DFT results

We ran r2SCAN+rVV10 on Ca2Cu [Pnma, #62] and found that its density is 2.64 g/cm³, its energy above competing phases is -5 meV/atom, its cohesive energy is 2.92 eV/atom and its states at Fermi level is 0.70 per eV per atom. When the (11-2) face of HfTa11Si24 [C2, #5] is calculated with r²SCAN, the surface energy is 2.06 J/m2. We ran r²SCAN on Ti2AlN [P63/mmc] and found that its surface energy of the lowest termination of the easiest face is 1.87 J/m² and its work function of the lowest termination of the easiest face is 3.95 eV. When the (11-20) face of La2CoGaO6 [R-3, #148] is calculated with r2SCAN+rVV10, the semilocal electron affinity is 4.21 eV and the semilocal ionisation energy is 5.73 eV. We ran r²SCAN on the (301) face of Pt8Ge [I4/mmm, #139] and found that its adsorption energy of H by r2SCAN is -0.56 eV, its adsorption energy of O by r2SCAN is 1.01 eV and its adsorption energy of H less that of O by r2SCAN is -1.57 eV. We ran HSE06 on Hg2Cd2ZnSe5 [I-4m2, #119] and found that its calculated band gap is 0.78 eV. We ran r²SCAN on the (10-2) surface of Y4C7 [P21/c] and found that its adsorption energy of whole H2 in r2SCAN is -0.16 eV. We ran r2SCAN+rVV10 on the (100) surface of HfSn15H64 [P1] and found that its surface energy is 0.08 J/m2. When the (101) face of SrTb2Se4 [Pnma, #62] is calculated with r²SCAN, the surface energy is 0.65 J/m2. When YAu2Al3 [C2/m] is calculated with r²SCAN, the density is 8.28 g/cm³, the energy above competing phases is 22 meV/atom, the cohesive energy is 4.31 eV/atom and the states at Fermi level is 0.30 per eV per atom. We ran r²SCAN on MgSnF6 [Fm-3m] and found that its energy of formation is -3.16 eV/atom. We ran r²SCAN on the (010) face of dicalcium lead tetraoxide [Pbam, #55] (on: anion) and found that its adsorption energy of H on an anion is -0.77 eV. When Ir2ZnSi [P4/mmm, #123] is calculated with r²SCAN, the density is 14.87 g/cm³, the energy above competing phases is 45 meV/atom, the cohesive energy is 5.59 eV/atom and the states at Fermi level is 0.32 per eV per atom. We ran HSE06 on CaCr2F12 [R-3, #148] and found that its calculated least direct gap is 2.76 eV. We ran G₀W₀@r2SCAN on RaSr3Ti4O12 [I4mm, #107] and found that its calculated band gap by G0W0 is 3.61 eV. We ran r²SCAN on PuMnGe [Pmn2_1, #31] and found that its calculated band gap is 0.00 eV.